Calculated properties

Crystal	Symmetry	Case	Theory	Remark	Result
rhombohedral CrRuIrGa	R3m, no. 160	+2% axial strain in the [1-100] direction	DFT (r2SCAN)	doubtful: the result may have an error that comes from the set-up or the analysis	largest single-site spin moment (m<sub>max</sub>) 2.430 μB
trigonal ordered SnS<sub>1.25</sub>Te<sub>0.75</sub>	P3m1, no. 156	-	r2SCAN+D3(BJ)	-	a-axis lattice constant 3.819 angstrom; c-axis length 24.96 angstrom; density 5.363 g cm⁻³; nearest-neighbor distance averaged over all atoms 2.706 angstrom
orthorhombic HSF	P2<sub>1</sub>2<sub>1</sub>2<sub>1</sub>, no. 19	-	HSE06+BSE	-	lowest direct exciton binding energy 1.063 eV; photon energy of the first optically allowed exciton resonance 2.643 eV; n<sub>BSE</sub>(589 nm) 2.292
rhombohedral PdNi<sub>3</sub>GeSi<sub>3</sub>	R3, no. 146	+1% axial strain in the [11-20] direction	DFT (PBEsol)	-	electronic DOS in a window of about ±0.2 eV centered on the Fermi energy 0.360 states/eV per atom; elastic strain energy 0.384 meV atom⁻¹; σ<sub>uniaxial</sub> (tensile > 0) 1.024 GPa
delafossite ScCuO<sub>2</sub>	R-3m, no. 166	-	AM05	doubtful	hole effective mass (harmonic mean over directions) 0.938 m₀
reidite (ZrSiO4)	I41/a	-	DFT (PBEsol)	-	median optical excitation energy 9.092 eV
Hf2Zr2CN3	P3m1	+1.5% biaxial strain in the (0001) plane	DFT (r2SCAN)	-	strain perpendicular to the (0001) plane -0.515 %
tetragonal SrPbMo<sub>2</sub>O<sub>8</sub>	I-4, no. 82	-	RS-DDH	-	computed smallest direct gap 5.330 eV
MoCoGe	Pnma	-	PET-OMat-S (machine-learned potential)	-	formation energy -0.16 eV atom⁻¹
triclinic C<sub>10</sub>H<sub>20</sub>MgO<sub>12</sub>	P-1, no. 2	pressure: 0.5 GPa	r2SCAN+D3(BJ)	without LO-TO splitting	highest optical phonon frequency at Γ 3608 cm⁻¹
tetragonal ordered Sn<sub>0.125</sub>Ge<sub>0.125</sub>Si<sub>0.75</sub>	I-4, no. 82	-1.2% equibiaxial strain in (100)	DFT (LDA)	-	computed smallest direct gap 0.347 eV
PtV2Ge4	R-3m	-	r2SCAN+rVV10	-	formation energy -0.16 eV atom⁻¹
tetragonal BaPtN	P4<sub>2</sub>/mmc, no. 131	+6.75% [100]/[001] shear strain	LAK	-	electronic DOS in a window of about ±0.2 eV centered on the Fermi energy 0.287 states/eV per atom
monoclinic Y<sub>3</sub>Sc<sub>2</sub>SiTe<sub>5</sub>	C2/m, no. 12	+0.8% equibiaxial strain in (010)	HSEsol+SOC	-	electronic DOS in a window of about ±0.4 eV centered on the Fermi energy 0.261 states/eV per atom
tetragonal Au<sub>3</sub>Bi	I4/mmm, no. 139	-	PET-OMat-S (machine-learned potential)	-	volume per atom 20.9 A^3/atom
rhombohedral ordered Ba<sub>0.5</sub>Sr<sub>0.5</sub>Zn	R3m, no. 160	-	WC	-	electronic DOS in a window of about ±0.2 eV centered on the Fermi energy 0.927 states/eV per atom; Fermi-surface average of v<sub>F</sub> 2.648 10⁵ m/s; elastic stiffness c11 54.71 GPa; elastic stiffness c12 15.86 GPa; elastic stiffness c13 10.79 GPa; elastic stiffness c33 24.05 GPa